Simulation summary

Compound	Space group	System	Method	Result
PdPtAg14	Amm2, No. 38	-	r²SCAN	E_form -0.02 eV atom⁻¹
Ca2Au2GaAl3	Cm	-	r²SCAN	minimum gold–aluminum bond distance d_min 2.61 Å; minimum gallium–aluminum bond distance d_min 2.71 Å; minimum calcium–gold bond distance d_min 2.95 Å
Ba2PtS3	Immm, No. 71	-	r2SCAN+rVV10	Im ε_inter at ħω = 0.5 eV 0.49; Im ε_inter at ħω = 0.75 eV 0.22; Im ε_inter at ħω = 1 eV 0.63; Im ε_inter at ħω = 1.25 eV 1.3; Im ε_inter at ħω = 1.5 eV 3.3; Im ε_inter at ħω = 2 eV 1.9
Ag2CdSnSe2S2	Fmm2, No. 42	-	r2SCAN+rVV10	bulk modulus B0 57 GPa
LaNiPdGa	R3m, No. 160	-	r²SCAN	reflectance (λ = 450 nm) 52 %; reflectance (λ = 550 nm) 57 %; reflectance (λ = 633 nm) 55 %; reflectance (λ = 650 nm) 54 %
YSc2CBi	P4/mmm	-	r²SCAN	Re(ε) at 633 nm 1.6; Im(ε) at 633 nm 8.8
Ni4PdAu	F-43m, No. 216	197Au Mössbauer spectrum	r²SCAN	quadrupole splitting (QS) at the Au site 0.00 mm/s
C18H16BrN	P-1, No. 2	-	r2SCAN+rVV10	elastic stiffness C11 18.0 GPa; elastic stiffness C12 8.3 GPa; elastic stiffness C13 11.7 GPa; elastic stiffness C22 15.8 GPa; elastic stiffness C23 6.9 GPa; elastic stiffness C33 16.8 GPa
Y2NpN4	Pbam, No. 55	-	r²SCAN	E_form -1.74 eV atom⁻¹
InNb4S8	F-43m, No. 216	-	r²SCAN	reflectance (λ = 450 nm) 37 %; reflectance (λ = 550 nm) 35 %; reflectance (λ = 633 nm) 32 %; reflectance (λ = 650 nm) 31 %
Hf3Zr3MnSn2	P-62m, No. 189	-	r²SCAN	minimum zirconium–manganese bond distance d_min 2.64 Å; minimum hafnium–tin bond distance d_min 3.02 Å
Y2TaIr4Ge3	P-4m2, No. 115	-	r²SCAN	bulk modulus B0 180 GPa